{"compound": "sodium lead nickel oxide Na2PbNiO4", "space_group": "P2/m, monoclinic", "system": "temperature: 300", "method": "HSE06", "share of the heat-carrying phonons' scattering that is by four-phonon collisions at 300 K by the Boltzmann equation in HSE06 [%]": 7.0, "free path beyond which half of the heat is carried at 300 K by the Boltzmann equation in HSE06 [nm]": 19.0}
{"compound": "CuSeO3", "space_group": "Pnma, orthorhombic", "system": "temperature: 300", "method": "HSE06", "share of the heat-carrying phonons' scattering that is by four-phonon collisions at 300 K by the Boltzmann equation in HSE06 [%]": 33.2, "free path beyond which half of the heat is carried at 300 K by the Boltzmann equation in HSE06 [nm]": 24.4}
{"compound": "FeAlBP3O12", "space_group": "P-3, trigonal", "system": "temperature: 300", "method": "HSE06", "share of the heat-carrying phonons' scattering that is by four-phonon collisions at 300 K by the Boltzmann equation in HSE06 [%]": 16.5, "free path beyond which half of the heat is carried at 300 K by the Boltzmann equation in HSE06 [nm]": 48.8}
{"compound": "sodium iron sulfide NaFeS2", "space_group": "Pna21, orthorhombic", "system": "temperature: 300", "method": "HSE06", "share of the heat-carrying phonons' scattering that is by four-phonon collisions at 300 K by the Boltzmann equation in HSE06 [%]": 21.0, "free path beyond which half of the heat is carried at 300 K by the Boltzmann equation in HSE06 [nm]": 28.9}
{"compound": "NiGeO3", "space_group": "Pnma", "system": "temperature: 300", "method": "HSE06", "share of the heat-carrying phonons' scattering that is by four-phonon collisions at 300 K by the Boltzmann equation in HSE06 [%]": 4.4, "free path beyond which half of the heat is carried at 300 K by the Boltzmann equation in HSE06 [nm]": 74.8}
{"compound": "LiWOF4", "space_group": "P4/n, tetragonal", "system": "temperature: 300", "method": "HSE06", "share of the heat-carrying phonons' scattering that is by four-phonon collisions at 300 K by the Boltzmann equation in HSE06 [%]": 39.5, "free path beyond which half of the heat is carried at 300 K by the Boltzmann equation in HSE06 [nm]": 3.2}
{"compound": "magnesium vanadium oxide Mg4VO5", "space_group": "R-3m, rhombohedral", "system": "temperature: 300", "method": "HSE06", "share of the heat-carrying phonons' scattering that is by four-phonon collisions at 300 K by the Boltzmann equation in HSE06 [%]": 10.5, "free path beyond which half of the heat is carried at 300 K by the Boltzmann equation in HSE06 [nm]": 20.1, "rise in the lattice thermal conductivity in HSE06 at 300 K with one isotope of each element [%]": 8.6}
{"compound": "CsRbAl6Ge2Sb4", "space_group": "Pm, monoclinic", "system": "temperature: 300", "method": "HSE06", "share of the heat-carrying phonons' scattering that is by four-phonon collisions at 300 K by the Boltzmann equation in HSE06 [%]": 26.8, "free path beyond which half of the heat is carried at 300 K by the Boltzmann equation in HSE06 [nm]": 4.3}
{"compound": "copper magnesium oxide CuMg5O6", "space_group": "C2/m, monoclinic", "system": "temperature: 300", "method": "HSE06", "share of the heat-carrying phonons' scattering that is by four-phonon collisions at 300 K by the Boltzmann equation in HSE06 [%]": 7.7, "free path beyond which half of the heat is carried at 300 K by the Boltzmann equation in HSE06 [nm]": 16.9, "rise in the lattice thermal conductivity in HSE06 at 300 K with one isotope of each element [%]": 6.2}
{"compound": "MoGeAs", "space_group": "C2/m", "system": "temperature: 300", "method": "HSE06", "share of the heat-carrying phonons' scattering that is by four-phonon collisions at 300 K by the Boltzmann equation in HSE06 [%]": 3.3, "free path beyond which half of the heat is carried at 300 K by the Boltzmann equation in HSE06 [nm]": 48.4, "rise in the lattice thermal conductivity in HSE06 at 300 K with one isotope of each element [%]": 9.6}
{"compound": "KVO2", "space_group": "C2/m", "system": "temperature: 300", "method": "HSE06", "share of the heat-carrying phonons' scattering that is by four-phonon collisions at 300 K by the Boltzmann equation in HSE06 [%]": 4.7, "free path beyond which half of the heat is carried at 300 K by the Boltzmann equation in HSE06 [nm]": 11.5}
{"compound": "zinc cobalt sulfide ZnCo3S4", "space_group": "I-42m, tetragonal", "system": "temperature: 300", "method": "HSE06", "share of the heat-carrying phonons' scattering that is by four-phonon collisions at 300 K by the Boltzmann equation in HSE06 [%]": 17.1, "free path beyond which half of the heat is carried at 300 K by the Boltzmann equation in HSE06 [nm]": 489.0}
{"compound": "AlCr(BO3)2", "space_group": "R-3, rhombohedral", "system": "temperature: 300", "method": "HSE06", "share of the heat-carrying phonons' scattering that is by four-phonon collisions at 300 K by the Boltzmann equation in HSE06 [%]": 2.3, "free path beyond which half of the heat is carried at 300 K by the Boltzmann equation in HSE06 [nm]": 55.1}
{"compound": "Ca2CuTeO6", "space_group": "P-1, triclinic", "system": "temperature: 300", "method": "HSE06", "share of the heat-carrying phonons' scattering that is by four-phonon collisions at 300 K by the Boltzmann equation in HSE06 [%]": 18.6, "free path beyond which half of the heat is carried at 300 K by the Boltzmann equation in HSE06 [nm]": 22.9}
{"compound": "Gd2Si2O7", "space_group": "C2/m, monoclinic", "system": "temperature: 300", "method": "HSE06", "share of the heat-carrying phonons' scattering that is by four-phonon collisions at 300 K by the Boltzmann equation in HSE06 [%]": 13.2, "free path beyond which half of the heat is carried at 300 K by the Boltzmann equation in HSE06 [nm]": 43.3}
{"compound": "Ag4CdP12", "space_group": "P21/c", "system": "temperature: 300", "method": "HSE06", "share of the heat-carrying phonons' scattering that is by four-phonon collisions at 300 K by the Boltzmann equation in HSE06 [%]": 19.0, "free path beyond which half of the heat is carried at 300 K by the Boltzmann equation in HSE06 [nm]": 4.0}
{"compound": "MgFeGe(PO4)3", "space_group": "R3c", "system": "temperature: 300", "method": "HSE06", "share of the heat-carrying phonons' scattering that is by four-phonon collisions at 300 K by the Boltzmann equation in HSE06 [%]": 14.9, "free path beyond which half of the heat is carried at 300 K by the Boltzmann equation in HSE06 [nm]": 43.9}
{"compound": "magnesium nickel oxide Mg3NiO4", "space_group": "Pm-3m, cubic", "system": "temperature: 300", "method": "HSE06", "share of the heat-carrying phonons' scattering that is by four-phonon collisions at 300 K by the Boltzmann equation in HSE06 [%]": 6.2, "free path beyond which half of the heat is carried at 300 K by the Boltzmann equation in HSE06 [nm]": 203.6}
{"compound": "Ni(BrO3)2", "space_group": "P3", "system": "temperature: 300", "method": "HSE06", "share of the heat-carrying phonons' scattering that is by four-phonon collisions at 300 K by the Boltzmann equation in HSE06 [%]": 35.0, "free path beyond which half of the heat is carried at 300 K by the Boltzmann equation in HSE06 [nm]": 20.0}
{"compound": "Cu3Sn2Si3P6", "space_group": "I-43m, cubic", "system": "temperature: 300", "method": "HSE06", "share of the heat-carrying phonons' scattering that is by four-phonon collisions at 300 K by the Boltzmann equation in HSE06 [%]": 13.6}
{"compound": "aluminum chromium fluoride AlCrF6", "space_group": "R-3, rhombohedral", "system": "temperature: 300", "method": "HSE06", "share of the heat-carrying phonons' scattering that is by four-phonon collisions at 300 K by the Boltzmann equation in HSE06 [%]": 9.0, "free path beyond which half of the heat is carried at 300 K by the Boltzmann equation in HSE06 [nm]": 11.8}
{"compound": "nickel platinum oxide NiPtO3", "space_group": "R3c, rhombohedral", "system": "temperature: 300", "method": "HSE06", "share of the heat-carrying phonons' scattering that is by four-phonon collisions at 300 K by the Boltzmann equation in HSE06 [%]": 2.3, "free path beyond which half of the heat is carried at 300 K by the Boltzmann equation in HSE06 [nm]": 233.3}
{"compound": "CuMgVO4(OH)", "space_group": "P212121, orthorhombic", "system": "temperature: 300", "method": "HSE06", "share of the heat-carrying phonons' scattering that is by four-phonon collisions at 300 K by the Boltzmann equation in HSE06 [%]": 11.4, "free path beyond which half of the heat is carried at 300 K by the Boltzmann equation in HSE06 [nm]": 14.2}
{"compound": "magnesium copper silver antimonide Mg4CuAg3Sb4", "space_group": "I-4m2, tetragonal", "system": "temperature: 300", "method": "HSE06", "share of the heat-carrying phonons' scattering that is by four-phonon collisions at 300 K by the Boltzmann equation in HSE06 [%]": 17.9, "free path beyond which half of the heat is carried at 300 K by the Boltzmann equation in HSE06 [nm]": 9.0}